First-principles data

Crystal; Symmetry; System; Method; Remark; Result
(11-20)-oriented BaLaPd2Sb2 surface; P-3m1; 6.8 Å thick; HSE06; -; vacuum work function 3.95 eV
TiWN2; P3m1; -; OFR2; -; electronic DOS in a window of about ±0.4 eV centered on the Fermi energy 0.578 states/eV per atom
ScCrO3; Pnma; neutral Cr monovacancy (VCr), 40 atoms per supercell; PBEsol; not the ground state; "theoretical widest gap in the density of states around EF 0.700 eV; theoretical occupied-unoccupied gap 0.000 eV"
CaZnGa3; -; (100) thin film, approx. thickness 8 Å, Sr instead of the outermost Ca; r²SCAN; doubtful; electronic DOS in a window of about ±0.2 eV centered on the Fermi energy 0.428 states/eV per atom
(111)-oriented L12 Co3Pd surface; -; 8.3 Å thick; MACE-MPA-0 (machine-learned potential); -; surface energy σ 1.77 J/m^2
Na4MgSi2Se6; C2; Sb incorporated on the Si sublattice (SbSi), on 1 of 4 sublattice sites; PBEsol; doubtful; energy of substitution 1.98 eV
ordered Hf0.25Ti0.75O2; Immm; -; CAM-B3LYP; -; "theoretical widest gap in the density of states around EF 6.696 eV; theoretical occupied-unoccupied gap 6.696 eV"
Cr2GaSe4; Fd-3m; neutral Ga on the Se site (GaSe), 28-site supercell, all Δμ = 0 relative to the elemental phases; LDA; doubtful: it includes the strain energy of another functional's geometry; formation enthalpy 2.27 eV
La2CoMnO6; R-3; -; SevenNet-0 (machine-learned potential); -; wavenumber of the lowest-lying optical phonon at the Brillouin zone centre (negative if imaginary) 49.39 cm^-1
VMoFe2; P4/mmm; -; r²SCAN; -; "elastic tensor component C13 172.3 GPa; elastic tensor component C33 451.3 GPa; elastic tensor component C44 119.2 GPa; Poisson's ratio νH in the Hill approximation 0.303; longitudinal sound speed in the polycrystalline material 7.023 km s⁻¹; transverse elastic wave velocity in the polycrystal 3.736 km s⁻¹"
(100)-oriented Mg3Rh2Zn4 surface; C2/m; 12.5 Å thick; BLYP; -; electronic DOS in a window of about ±0.2 eV centered on the Fermi energy 0.347 states/eV per atom
ordered Ge0.125Si0.875; R-3m; Sb incorporated on the Ge sublattice (SbGe), +0.8% equibiaxial strain in (0001) ∥ cubic {111}, replacing 1 in every 4; PBEsol+D3(BJ); -; electronic DOS in a window of about ±0.4 eV centered on the Fermi energy 0.451 states/eV per atom
InAl7P5As3; Cm; neutral As vacancy (site 2 of 3), 32-atom cell, from the pure elements; PBEsol; doubtful; formation enthalpy 3.13 eV
SrMoO4; P2_1/c; -; HSE06; -; minimum interatomic distance 1.749 angstrom
MgSO4; I-4; vanadium incorporated on the S sublattice, on 1 of 4 sublattice sites; r²SCAN; -; "total magnetization of the cell 1 μB; largest local spin magnetic moment μ_spin 0.235 μB"
FeZnSnO4; Imma; neutral Fe on the Sn site (FeSn), 28-site supercell, all Δμ = 0 relative to the elemental phases; PBEsol; -; formation enthalpy 0.36 eV